Computed values

When a surface Ru atom (bonded to 6 Al and 4 Ru, and to Br of the adsorbate; 0.1 Å above the adsorbate-free surface's top heavy atom; one of 4 alike) beside reacted Br2 (split into 2 × Br (on Ru)) on clean (110) surface of RuAl (adsorbed at an areal density of 1.00/nm²) is calculated with RPBE ΔSCF on r2SCAN+rVV10 geometries (remark: its lab check passed, but had no case like this; its calibration, in a metal, may not carry over; other products may be lower), the Ru 3d5/2 core-level binding energy (CLBE, Fermi-level reference, aligned to one measured peak) is 278.77 eV. When XeF2(ads) on surface-fluorinated monoclinic-phase HfO2(-111) with 18.3 F per 100 Å² (molecular adsorption, coverage 0.76 nm⁻²) is calculated with HSE06-D3//r2SCAN+rVV10 (remark: not checked against measurements; the surface is metastable, as it has a lower form; a bond of the surface opens), the adsorption energy, defined as E(adsorbate/surface) − E(surface) − E(free adsorbate) is -0.99 eV.